Calculated properties

PBEsol predicts that RbSnCl3 (rubidium tin trichloride) (P2_1/m, No. 11) has a mean nearest-neighbour (NN) distance of tin for a coordination number of 3 of 2.527 angstrom.